compound; symmetry; case; theory; theoretical VBM–CBM gap [eV]; lab value
trigonal Ga2 Mg1 Pt2 Sc1; P-3m1; -; HSE; 0.00; -
tetragonal H5 Ir1 Sr2; I4mm; +3.6% [001] uniaxial strain, lateral dimensions fixed; rSCAN; 0.84; -
orthorhombic Ge1 Mo1 Si1; Imm2; at the lattice parameters of TiGeSi; HISS; 0.00; -
Sr2MnZnO2Se2; Cm; on the lattice of Sr2MnZnO2S2; HSE; 3.03; -
hexagonal molybdenum mononitride (MoN); P6_3/mmc; biaxially strained by +1.2% in the (10-10) plane; rev-vdW-DF2; 0.00; unstrained MoN (phase not stated): band gap 0 eV (a metal, no gap)
monoclinic Ba1 Br1 Cl1 H1; Pm; biaxially strained by -1% in the (001) plane; sX-LDA; 5.70; -
rhombohedral Ba1 O6 S2; R3; -; r²SCAN; 6.00; -
Zn2SnSe4; I-4; -; HSE; 1.75; -
D022 VPd3; I4/mmm; -1% biaxial strain in the (001) plane; LDA (VWN); 0.00; -
baddeleyite-type TaNO; -; biaxially strained by +0.8% in the (010) plane; PBE0+SOC; 3.86; unstrained TaNO (P21/c): band gap 2.5 eV
monoclinic Ra1 S2; C2/c; biaxially strained by +1.6% in the (001) plane, cell otherwise fixed; r²SCAN+rVV10; 2.12; -
rhombohedral Al1 In2 N4 Sc1; R-3m; -; LAK; 2.46; -